DFT results

La2PtAu3Ge4 (lanthanum platinum gold germanide) (No. 115) by r2SCAN → La 5d projected DOS at the Fermi level (states/eV per La atom) 0.63, La 4f projected DOS at the Fermi level (states/eV per La atom) 0.11, Pt 5d projected DOS at the Fermi level (states/eV per Pt atom) 0.36, Au 5d projected DOS at the Fermi level (states/eV per Au atom) 0.12, Ge 4s projected DOS at the Fermi level (states/eV per Ge atom) 0.064, Ge 4p projected DOS at the Fermi level (states/eV per Ge atom) 0.38
AgSn4Te5 (I4/mmm) by r²SCAN+rVV10 → Ag 4d projected DOS at the Fermi level (states/eV per Ag atom) 0.23, Sn 5s projected DOS at the Fermi level (states/eV per Sn atom) 0.17, Sn 5p projected DOS at the Fermi level (states/eV per Sn atom) 0.16, Te 5s projected DOS at the Fermi level (states/eV per Te atom) 0.017, Te 5p projected DOS at the Fermi level (states/eV per Te atom) 0.49